Simulation summary

According to G0W0@ωB97X-D3(BJ)//ωB97X-D3(BJ), gaseous Zn(MeCp)2 (name: bis(methylcyclopentadienyl)zinc) (remark: not checked against measurements) has a binding energy of occupied level 2 (counted from the highest, with levels of like energy grouped) of 8.3 eV, a binding energy of occupied level 3 (counted from the highest, with levels of like energy grouped) of 8.5 eV, a binding energy of occupied level 4 (counted from the highest, with levels of like energy grouped) of 8.8 eV, a binding energy of occupied level 5 (counted from the highest, with levels of like energy grouped) of 11.9 eV, a binding energy of occupied level 6 (counted from the highest, with levels of like energy grouped) of 11.9 eV and a binding energy of occupied level 7 (counted from the highest, with levels of like energy grouped) of 12.2 eV.